[HSE06] an O vacancy near the interface of amorphous La2O3 on amorphous SiO2, 1.8 Å into the amorphous La2O3 from interface 1, total charge 0, reaction: the O vacancy + H2 → 2 H on its cations (remark: one path at one site in one model; the products have a lower arrangement; not checked against measurements): final-state energy relative to the isolated neutral site and gas-phase H2 = -2.14 eV